RPBE on rescaled rev-vdW-DF2 geometries gives P migration toward the interior of Ti5Si3 at its Si/Ti-terminated (0001) facet (2.1 × 10¹⁴ P atoms/cm², from the preferred adsorption site to the preferred site up to 2.15 Å below the surface) (remark: not checked against measurements) an overall barrier height excluding zero-point energy of 2.25 eV.
r2SCAN+rVV10 on rescaled rev-vdW-DF2 geometries predicts that outward migration of H at the FM Ni(111) surface (H coverage 10.5 nm⁻² (5 per cell), least strongly bound atom, lowest-energy site at depth 2.15–4.3 Å → lowest-energy subsurface site at depth ≤ 2.15 Å, others stay on the surface) (remark: not checked against measurements) has an overall barrier height excluding zero-point energy of 0.46 eV.
RPBE on rescaled rev-vdW-DF2 geometries predicts that near-surface F migration away from the bulk at stepped Mo(321) (F coverage 10.8 nm⁻² (6 per cell), least strongly bound atom, lowest-energy site at depth 2.15–4.3 Å → lowest-energy subsurface site at depth ≤ 2.15 Å, others stay on the surface) (remark: not checked against measurements) has an overall barrier height excluding zero-point energy of 0.24 eV.
rev-vdW-DF2 gives inward migration of oxygen at the stepped (211) surface of rhodium (most weakly bound O adatom at a coverage of 5.6 atoms/nm² (4 per cell), the rest remaining adsorbed, from its most stable surface site to its most stable subsurface site within 2.15 Å of the surface) (remark: not checked against measurements) an overall barrier height excluding zero-point energy of 2.44 eV, a barrier zero-point correction ΔZPE of 0 eV and a prefactor of the rate constant at 300 °C of 4.3e+12 s⁻¹.
HSE06-D3(BJ)//r2SCAN+rVV10 gives the reaction O-H* + SnMe(NMe2)3 → O-SnMe(NMe2)2* + HNMe2 (first ligand exchange) on amorphous InGaZnO4 with 6.9 OH per nm² (1.16 nm² cell) (remark: r2SCAN+rVV10 missed its lab check on barriers; no saddle was found; one patch of a glass that a learned potential made; the barrier from the intact adsorbed state is unknown) an overall kinetic barrier (largest E_later − E_earlier over all pairs of states, counting desorption) of 0.80 eV.
r2SCAN+rVV10 predicts that the reaction O-H* + MoO2Cl2 → O-MoO2Cl* + HCl (first ligand exchange) on amorphous HfO2 with 6.7 OH per nm² (1.19 nm² cell) (remark: this method missed its lab check on barriers; one patch of a glass that a learned potential made; other bonds change too; the path ends above the lowest product, and the step's own rise may be far lower; the saddle may be that of another motion) has an overall kinetic barrier for reaction and desorption (largest cumulative climb between any state and a later one) of 1.41 eV.
r2SCAN+rVV10 predicts that the etch step *PdCl + *Cl → PdCl2(g) (the Pd is an adatom, and takes Cl from the terrace) on Pd(111) with 1.0 Cl per nm² on its terrace (1.05 nm² cell) (remark: not checked against measurements; a higher saddle may lie on the way; r2SCAN+rVV10's magnetism here may be an artefact; the open-shell product is less sure) has an overall barrier height with desorption, max(Ej − Ei) for state j after state i of 4.29 eV.
rev-vdW-DF2//r2SCAN+rVV10 predicts that the ligand transfer F* + SiCl3(CH3) → Cl* + SiFCl2(CH3), which hands Cl to a top Al atom (originally bonded to 5 F) on alpha-AlF3 (01-12), 5-fold coordinated site (1.92 nm² supercell) (remark: r2SCAN+rVV10 missed its lab check on barriers; a more strongly bound state lies off this path; the ligand ends on another atom) has an overall barrier height with desorption, max(Ej − Ei) for state j after state i of 0.56 eV.
r2SCAN+rVV10 predicts that the etch step (*O)3SiF + HF(g) + NH3(g) → (*O)2SiF2 + *OH + NH3(g) (HF breaking the Si-O back bond, with NH3 as the proton's relay) on amorphous SiO2 surface with an OH density of 4.1 nm⁻² (Si site with initial d(Si–F) = 1.59 Å and d(Si–O) = 1.60, 1.63, 1.63 Å, 1.45 nm² supercell) (remark: this method missed its lab check on barriers; a better way to the gas may need less; one patch of a glass that a learned potential made; one site of one small amorphous model; the reference surface relaxed to a lower form; the surface is metastable, as it has a lower form) has an overall barrier height with desorption, max(Ej − Ei) for state j after state i of 0.76 eV.
RPBE//r2SCAN+rVV10 predicts that the reaction OH* + H2O2 → OOH* + H2O (surface group's replacement) on β-Ga2O3(010), hydroxylated, terminal OH 5.8 nm⁻², bridging OH 5.8 nm⁻² (1.37 nm² supercell) (remark: not checked against measurements; the path ends above the lowest product, and the step's own rise may be far lower) has an overall kinetic barrier for reaction and desorption (largest cumulative climb between any state and a later one) of 0.80 eV.
RPBE//r2SCAN+rVV10 gives the reaction Cl(g) + H* → HCl(g) (abstraction by a radical) at a surface Ge atom on H-passivated Ge(001)-(2×1) (2.56 nm² supercell) (remark: r2SCAN+rVV10 missed its lab check on barriers; no saddle was found; the barrier from the intact adsorbed state is unknown; the path is probably at a poor site) an overall kinetic barrier for reaction and desorption (largest cumulative climb between any state and a later one) of 0.00 eV.
r2SCAN+rVV10 predicts that the etch step *RuO + *F → RuOF(g) (the Ru is an adatom, and takes F from the terrace) on Ru(10-10) with its terrace covered by 4.4 F per nm² (0.92 nm² supercell) (remark: not checked against measurements; r2SCAN+rVV10's magnetism here may be an artefact; the open-shell product is less sure; the saddle may be that of another motion) has an overall barrier height with desorption, max(Ej − Ei) for state j after state i of 5.51 eV.
RPBE//r2SCAN+rVV10 predicts that the ligand transfer F* + HI → I* + HF, which hands I to a top Zn atom (originally bonded to 4 F and 1 O) on fluorinated wurtzite ZnO(10-10) with 11.9 F/nm² (1.34 nm² supercell) (remark: r2SCAN+rVV10 missed its lab check on barriers; a more strongly bound state lies off this path; the surface is metastable, as it has a lower form) has an overall barrier height with desorption, max(Ej − Ei) for state j after state i of 0.51 eV.
RPBE//r2SCAN+rVV10 predicts that the etch step *In + *OH + HBr(g) → *In-Br + H2O(g) (HBr turning OH into H2O) on hydroxylated bixbyite In2O3(111) (3.4 bridging OH nm⁻²) (cell area 1.78 nm²) (remark: not checked against measurements; a better way to the gas may need less; no saddle was found) has an overall barrier height (greatest energy of any state above any preceding one, desorption steps included) of 0.55 eV.
r2SCAN+rVV10 predicts that the etch step (*Si)2(*SiI)SiI → the surface without it + SiI2(g) (SiI2 leaving, with its neighbour's I) on dimer-reconstructed Si(100)-(2×1) surface with each dimer atom capped by one I (1.18 nm² supercell) (remark: this method missed its lab check on barriers; a ligand bridges two atoms, which the equation doesn't show; for the first to leave a perfect terrace; includes the strain of a crowded layer; the saddle may be that of another motion) has an overall barrier height with desorption, max(Ej − Ei) for state j after state i of 5.13 eV.
r2SCAN+rVV10 on rescaled rev-vdW-DF2 geometries predicts that inward diffusion of F at the Al-terminated NiAl(100) surface (the most weakly bound atom of an adsorbed layer of 4.5 F atoms/nm² (3 per cell), with the others left on the surface, from its most stable site up to 2.15 Å deep to that 2.15 to 4.3 Å deep) (remark: not checked against measurements; metastable, as a structure with another adatom moved lies lower) has an overall barrier height excluding zero-point energy of 1.15 eV.
BEEF-vdW on rescaled rev-vdW-DF2 geometries gives outward diffusion of N at the Si-terminated NbSi2(10-12) surface (the most weakly bound atom of an adsorbed layer of 4.9 N atoms/nm² (5 per cell), with the others left on the surface, from its most stable site up to 2.15 Å deep to that on the surface) (remark: not checked against measurements) an overall barrier height excluding zero-point energy of 0.51 eV.
r2SCAN+rVV10 gives the ligand transfer F* + AlCl(CH3)2 → Cl* + AlF(CH3)2, which hands Cl to a top Hf atom (originally bonded to 6 F) on HfF4(100) (1.52 nm² cell) (remark: this method missed its lab check on barriers; a higher saddle may lie on the way; a lower path may exist; a more strongly bound state lies off this path) an overall barrier height with desorption, max(Ej − Ei) for state j after state i of 1.87 eV.
HSE06-D3(BJ)//r2SCAN+rVV10 predicts that the reaction O-Ga(NMe2)2* + H2O → O-Ga(NMe2)(OH)* + HNMe2 (co-reactant's ligand exchange; following O-H* + Ga(NMe2)3 → O-Ga(NMe2)2* + HNMe2; the grafted Ga is bonded to one O and one OH of the surface) on hydroxylated rutile SnO2(110), with 4.7 terminal OH and 4.7 bridging OH per nm² (1.29 nm² cell) (remark: r2SCAN+rVV10 missed its lab check on barriers; a barrierless path may exist; sensitive to the slab's thickness; the path ends above the lowest product, and the step's own rise may be far lower; the reference surface relaxed to a lower form; the starting surface has a lower form; the surface rearranged as it relaxed) has an overall kinetic barrier for reaction and desorption (largest cumulative climb between any state and a later one) of 1.95 eV.
BEEF-vdW on rescaled rev-vdW-DF2 geometries predicts that inward diffusion of Cl at the Al/Rh-terminated RhAl(110) surface (1.3 Cl atoms/nm², from its most stable site on the surface to that 2.15 to 4.3 Å deep) (remark: not checked against measurements; the saddle leads to a state with a displaced host atom) has an overall barrier height excluding zero-point energy of 8.21 eV.
HSE06-D3(BJ)//r2SCAN+rVV10 with a ωB97M-V cluster correction predicts that the etch step (*N)2(*NH)Si(CH3) + HF(g) + H2O(g) → (*N)2SiF(CH3)···*NH2 + H2O(g) (HF adding across the Si-N back bond (to *NH), with H2O as the proton's relay) on β-Si3N4(0001) with 6.0 NH2 and 6.0 NH per nm² (1.50 nm² cell) (remark: r2SCAN+rVV10 missed its lab check on barriers; a better way to the gas may need less; a proton is already shared or passed in the adsorbed state) has an overall barrier height (greatest energy of any state above any preceding one, desorption steps included) of 1.86 eV.
ωB97M-V//r2SCAN+rVV10 predicts that the reaction O-H* + O-Hf(NEtMe)3* → (O)2Hf(NEtMe)2* + HNEtMe (later ligand exchange; following O-H* + Hf(NEtMe)4 → O-Hf(NEtMe)3* + HNEtMe; the grafted Hf is bonded to one O and two OH of the surface) on hydroxyl-covered α-Al2O3(0001) surface bearing 15.3 bridging OH groups nm⁻² (1.37 nm² supercell) (remark: r2SCAN+rVV10 missed its lab check on barriers; the path ends above the lowest product, and the step's own rise may be far lower) has an overall kinetic barrier for reaction and desorption (largest cumulative climb between any state and a later one) of 1.08 eV.
HSE06-D3(BJ)//r2SCAN+rVV10 predicts that the reaction OH* + NH3 → NH2* + H2O (surface group's replacement) on hydroxylated hexagonal La2O3(0001), with 10.0 OH per nm² (1.20 nm² cell) (remark: not checked against measurements; a higher saddle may lie on the way; a lower path may exist; the path ends above the lowest product, and the step's own rise may be far lower; the product isn't quite the equation's; the saddle covers only a later part of the step) has an overall kinetic barrier for reaction and desorption (largest cumulative climb between any state and a later one) of 2.15 eV.
rev-vdW-DF2 gives inward diffusion of F at the Ir(111) surface (1.7 F atoms/nm², from its most stable site on the surface to that 2.15 to 4.3 Å deep) (remark: not checked against measurements; the saddle leads to a state with a displaced host atom) an overall barrier height excluding zero-point energy of 6.90 eV and a barrier zero-point correction ΔZPE of 0.01 eV.